Formula  System  Functional  Remark  Result
bare Cu(110)  reaction Hf(NMe2)4 → C8H23HfN4* + H* (by C-H scission; Hf(NMe2)4 = tetrakis(dimethylamido)hafnium) at a full inhibitor layer of butanethiol (bound by BuSH → C4H9S* + ½ H2; 5.6 per nm²), less one molecule per cell,, 1.08 nm² cell  rev-vdW-DF2//r²SCAN+rVV10  not checked against measurements; a product has no bond to the surface, and might desorb; the inhibitors move aside, over an unknown barrier  reaction energy (from the separated reactants to the adsorbed products) 1.16 eV
reaction O2* → 2 O* on Si-terminated MnP-type RhSi(011) (axes b < a < c)  -  optB88-vdW//rev-vdW-DF2  not checked against measurements  reaction energy (each species adsorbed separately) -2.36 eV
the reaction AlH(CH3)2Br* → AlH(CH3)Br* + CH3* on Al/Sc-terminated Al3Sc(111)  -  RPBE//rev-vdW-DF2  this method puts whole depositions too far uphill  reaction energy (each species adsorbed separately) 0.08 eV
reaction Al(N(CH3)2)3* + Ti(N(CH3)2)2Cl2* → Al(N(CH3)2)3Cl* + Ti(N(CH3)2)2Cl* on Al-terminated γ-TiAl(110)  -  r²SCAN+rVV10//rev-vdW-DF2  this method puts whole depositions too far uphill; the slab's lower magnetic state isn't used  reaction energy (each species adsorbed separately) 0.14 eV
amorphous Si3N4 with 4.3 NH2 and 4.3 NH per nm²  reaction [C2F3O2]* + Ru(tmm)(CO)3 → [C2F3O2]Ru(tmm)(CO)2* + CO (Ru(tmm)(CO)3 = tricarbonyl(trimethylenemethane)ruthenium) at a full inhibitor layer of CF3COOH (bound by CF3COOH + NH2* → C2O2F3* + NH3; 3.4 per nm²), less one molecule per cell,, 1.16 nm² cell  optB88-vdW//r²SCAN+rVV10  not checked against measurements; its edge-sharing tetrahedra may be unusually reactive; one patch of a glass that a learned potential made; the slab has a lower form  reaction energy (from the separated reactants to the adsorbed products) 0.74 eV
Mo(110) with a terrace F coverage of 0.9 nm⁻²  etch step *MoOF3 + *F → MoOF4(g) (the Mo is an adatom, and takes F from the terrace), 1.12 nm² cell  RPBE//r²SCAN+rVV10  not checked against measurements; other bonds change too  reaction energy (to the separated products) 2.46 eV; reaction energy (to the adsorbed products, before desorption) -0.21 eV; desorption energy of the gaseous product 2.67 eV; desorption energy of the gaseous product (from its lowest adsorbed form found) 1.99 eV
bare TiN(100)  reaction HfCl4 → HfCl3* + Cl* at a full inhibitor layer of aniline (bound by aniline → C6H6N* + ½ H2; 4.5 per nm²), 1.78 nm² cell  rev-vdW-DF2//r²SCAN+rVV10  not checked against measurements; other bonds change too; the inhibitors move aside, over an unknown barrier  reaction energy (from the separated reactants to the adsorbed products) -0.76 eV
CH3CH2CHC* → CH3CHCHC* + H* on Rh(211)  -  rev-vdW-DF2  not checked against measurements  reaction energy (each species adsorbed separately) -0.46 eV